First-principles data

r2SCAN meta-GGA predicts that Ag1 Ga3 Y1 (I-4m2) has a ρλ figure of merit along the worst transport axis of 31.7 ×10⁻¹⁶ Ω m².
r2SCAN+rVV10 predicts that S2 Se4 Ta1 V2 (P3m1) has a ρλ figure of merit along the worst transport axis of 866 ×10⁻¹⁶ Ω m² and a charge-current spin polarization Pj of 15 %.
r2SCAN+rVV10 predicts that Te3 V1 (Cmcm) has a ρλ figure of merit along the worst transport axis of 103 ×10⁻¹⁶ Ω m².
r2SCAN meta-GGA gives Co2 Cr1 Fe1 (P4/mmm) a ρλ figure of merit along the worst transport axis of 12.3 ×10⁻¹⁶ Ω m² and a charge-current spin polarization Pj of -35 %.
r2SCAN meta-GGA predicts that Ca2 Ni3 Pt1 Sb4 (P-4m2) has a ρλ figure of merit along the worst transport axis of 22.4 ×10⁻¹⁶ Ω m².
r2SCAN meta-GGA gives SrPt3Ga6 (P21/m) a ρλ figure of merit along the worst transport axis of 33.1 ×10⁻¹⁶ Ω m².
r2SCAN meta-GGA predicts that C1 N3 S3 Y8 (R-3m) has a ρλ figure of merit along the worst transport axis of 31.6 ×10⁻¹⁶ Ω m².
r2SCAN meta-GGA gives Pd5 Rh1 (P4/mmm) a ρλ figure of merit along the worst transport axis of 8.90 ×10⁻¹⁶ Ω m² and a charge-current spin polarization Pj of 12 %.
r2SCAN meta-GGA gives Au1 Ni2 Pt1 (P4/mmm) a ρλ figure of merit along the worst transport axis of 11.2 ×10⁻¹⁶ Ω m² and a charge-current spin polarization Pj of 41 %.
r2SCAN meta-GGA predicts that CaFe2Al3 (Cmcm) has a ρλ figure of merit along the worst transport axis of 54.3 ×10⁻¹⁶ Ω m².
r2SCAN meta-GGA predicts that Cu4 Pd7 Ti1 (P-3m1) has a ρλ figure of merit along the worst transport axis of 20.8 ×10⁻¹⁶ Ω m².
r2SCAN meta-GGA gives Ca1 Cu2 Ga2 (P4/nmm) a ρλ figure of merit along the worst transport axis of 22.5 ×10⁻¹⁶ Ω m².